Calculated properties

| crystal | space group | theory | result |
|---|---|---|---|
| Gd<sub>2</sub>CoSiI<sub>2</sub> | #156 | HSE06 hybrid DFT | computed band gap 0.00 eV |
| BiCoRhO<sub>6</sub> | #149 | r2SCAN+U | states at the Fermi level per eV per atom of its element (Bi 6s) 0.13; states at the Fermi level per eV per atom of its element (Bi 6p) 0.040; states at the Fermi level per eV per atom of its element (Co 3d) 0.25; states at the Fermi level per eV per atom of its element (Rh 4d) 1.11; states at the Fermi level per eV per atom of its element (O 2p) 0.27 |
| PbS2 | Pnnm | r2SCAN+rVV10 | gap slope with pressure -176 meV/GPa; computed gap slope with log volume 6.90 eV; computed least direct gap slope with log volume 3.18 eV; hydrostatic bulk modulus 39.2 GPa |
| C<sub>20</sub>H<sub>22</sub>N<sub>4</sub>O<sub>6</sub> | #2 | r2SCAN+rVV10 | bulk over shear modulus 3.21; longitudinal sound speed 3.60 km/s; transverse sound speed 1.69 km/s; mean sound speed 1.90 km/s; Debye temperature 272 K; minimum lattice thermal conductivity 0.90 W/(m K) |
| SrIn<sub>2</sub>As | #38 | r2SCAN+rVV10 | wavelength (dip in reflectance) 630 nm; reflectance (dip in reflectance) 51 % |
| LaZn2Ga2 | I4/mmm | r2SCAN meta-GGA | mean interband ε2 from 800 to 2500 nm 24 |
| ZnNiPdO<sub>4</sub> | #74 | r2SCAN+U | mean Bader charge (Zn) 1.34 e; mean Bader charge (Ni) 1.33 e; mean Bader charge (Pd) 1.49 e; mean Bader charge (O) -1.04 e |
| ZrVMn<sub>4</sub> | #160 | r2SCAN meta-GGA | formation energy -0.03 eV per atom |
| YMg8Zn4 | I4/mmm | r2SCAN meta-GGA | reflectance (450 nm) 77 %; reflectance (550 nm) 77 %; reflectance (633 nm) 77 %; reflectance (650 nm) 76 % |
| MgAu6Sb | P4/mmm | r2SCAN meta-GGA | formation energy -0.14 eV per atom |
| CaSc<sub>3</sub>Pt<sub>4</sub> | #123 | r2SCAN meta-GGA | unscreened plasma energy of free electrons 6.02 eV; least unscreened plasma energy over polarisations 5.05 eV; lowest plasmon 11.55 eV; plasmonic quality −ε1/ε2 at 633 nm 0.84; sunlight absorbed by an opaque piece 34 %; daylight through a 10 nm film 46 % |
| RbLuMgS<sub>3</sub> | #63 | r2SCAN+rVV10 | electron mass (along a) 0.31 m_e; electron mass (along c) 1.1 m_e; electron mass (along b) 1.2 m_e |
| Nb<sub>5</sub>Pt<sub>4</sub>Au | #123 | r2SCAN meta-GGA | computed band gap 0.00 eV |
| CsRb<sub>2</sub>V<sub>3</sub>F<sub>12</sub> | #2 | r2SCAN+U | electron density of states mass 20 m_e; effective density of conduction states at 300 K 2.3e+21 per cm³; distance to the next conduction band of its spin 0.00 eV; distance to the conduction bottom of the other spin 1.23 eV; hole density of states mass 16 m_e; effective density of valence states at 300 K 1.6e+21 per cm³ |
| FeCoIr3 | R3m | r2SCAN meta-GGA | volume 13.3 Å³ per atom |
| Sc<sub>4</sub>RuGa<sub>3</sub> | #25 | r2SCAN meta-GGA | resistivity times mean free path along worst axis 54.2 ×10⁻¹⁶ Ω m² |